{"compound": "4H-carborundum", "system": "point defect In_C, 4H structure, defect on C_h with net charge +2 and 3 unpaired electrons", "method": "PBEsol", "remark": "its small supercell probably lowers the symmetry; from a small supercell, whose images affect the defect strongly", "distance from In to Si (the 4 nearest Si) [Å]": 2.35, "stretching force constant between In and Si (the 4 nearest Si) [eV/Å²]": 11.9}